Simulation summary

Task: estimate the r2SCAN result for the orthorhombic FeIr5(131) surface [Cmmm].
Answer: specific surface energy 2.43 J/m²

Task: estimate the r2SCAN result for cubic La2Pa2O7 [Fd-3m].
Answer: net spin moment 0.00 μB/atom

Task: estimate the r2SCAN+rVV10 result for the (10-3) surface of Cs8CrAs14O4 [C2] (no spin).
Answer: specific surface energy 0.16 J/m²

Task: estimate the r2SCANh result for trigonal LiCaCuS2 [P3m1].
Answer: formation energy -1.54 eV/atom

Q: What does r2SCAN give for monoclinic Cu4ZrTi2O8 [P2/m]?
A: The incompressibility is 122 GPa.

Task: estimate the r2SCAN result for hexagonal Er2Fe6Co6P7 [P-6].
Answer: formation energy -0.68 eV/atom

Q: What does r2SCAN+rVV10 give for tetragonal Cu3ZnTe4 [I-42m]?
A: The incompressibility is 62 GPa.

Task: estimate the PBEsol+DMFT at 600 K with a fixed double counting result for C14 W2Co3Si (double counting: fixed, bands: pbesol, kelvin: 600).
Answer: magnetic-ion character at the poorer band edge in DMFT, set to 0 if gapless or if a wide band determines the gap 0.00 %

Task: estimate the r2SCAN+rVV10 result for monoclinic VSbF8 [P21].
Answer: volumetric mass density 3.97 g/cc, E_compound − E_competing phases 11 meV atom⁻¹ and cohesive energy 4.29 eV/atom

Task: estimate the r2SCAN result for rhombohedral Mg5Co2Ni6Zn3 [R-3m].
Answer: shear modulus G 59 GPa and Young's modulus 151 GPa

Task: estimate the PBEsol result for V3Mn4Ga [Im-3m].
Answer: shear modulus G 121 GPa and Young's modulus 309 GPa

Task: estimate the r2SCAN result for rhombohedral Zr6Nb3C2N7 [R-3m].
Answer: net spin moment 0.00 μB/atom

Task: estimate the r2SCAN result for the orthorhombic Mg2SiO4(111) surface [Pbam].
Answer: E_vac − E_VBM 6.11 eV

Q: What does r2SCAN+rVV10 give for Sn5Te4 [P-31m]?
A: The net spin moment is 0.00 μB/atom.

Task: estimate the PBEsol+DMFT at 600 K with a fixed double counting result for monoclinic NiTi2N3 [C2/m] (double counting: fixed, bands: pbesol, kelvin: 600).
Answer: magnetic-ion character at the poorer band edge in DMFT, set to 0 if gapless or if a wide band determines the gap 0.00 %

Task: estimate the r2SCAN result for trigonal Sr2Sc2O5 [P-3m1].
Answer: volumetric mass density 4.76 g/cc, E_compound − E_competing phases 156 meV atom⁻¹ and cohesive energy 6.21 eV/atom

Q: What does r2SCAN give for tetragonal Cu3GaO6 [I41/amd]?
A: The volume per atom is 10.4 Å3/atom.

Task: estimate the r2SCAN result for the (100) surface of Sc2Te3 [Fddd].
Answer: specific surface energy 0.37 J/m²

Task: estimate the r2SCAN+rVV10 result for Cu3CdSbS5 [P21].
Answer: formation energy -0.37 eV/atom

Task: estimate the r2SCAN result for the trigonal AlSi3C3N(0001) surface [P3m1] (remark: may be polar).
Answer: specific surface energy 3.79 J/m²

Task: estimate the r2SCAN result for monoclinic Na2OsF7 [P21/c] (remark: the magnetic order is undecided).
Answer: net spin moment 0.05 μB/atom

Task: estimate the r2SCAN+U result for triclinic V4Mo2O13 [P1].
Answer: incompressibility 69 GPa

Task: estimate the HSE06 result for tetragonal Pr8Ru4O19 [P-4] (remark: 4f levels left out).
Answer: computed E_gap 1.62 eV

Task: estimate the r2SCAN+rVV10 result for Sc4As3 [P4/nmm] (remark: the magnetic order is undecided).
Answer: net spin moment 0.07 μB/atom

Task: estimate the r2SCAN+rVV10 result for triclinic BiScO2 [P-1].
Answer: formation energy -2.64 eV/atom

Q: What does r2SCAN give for monoclinic CrAg [C2/m]?
A: The volume per atom is 16.1 Å3/atom.

Task: estimate the HSEsol result for rhombohedral HgNi3SbO8 [R-3m] (remark: the magnetic order is undecided).
Answer: largest site-resolved magnetic moment 0.85 μ_B and saturation magnetic polarisation J_s 0.06 T

Task: estimate the r2SCAN+rVV10 result for CuMgCrTe3 [P21/m].
Answer: volume per atom 24.1 Å3/atom

Task: estimate the PBEsol result for the monoclinic V8ReGe(301) surface [P2/m].
Answer: specific surface energy 2.87 J/m²

Q: What does G₀W₀@r2SCAN (with r2SCAN's spin-orbit coupling added) give for monoclinic Bi2Se3 [C2/m]?
A: The minimum vertical band gap from one-shot GW with spin-orbit coupling is 0.69 eV and the computed G₀W₀+SOC gap difference E_g(direct) − E_g(fundamental) is 0.03 eV.

Task: estimate the r2SCAN result for MnAlSi2 [P21/c].
Answer: computed E_gap 0.98 eV

Q: What does r2SCAN+U give for monoclinic Fe21Ga7O40 [C2]?
A: The volumetric mass density is 5.22 g/cc and the E_compound − E_competing phases is 27 meV atom⁻¹.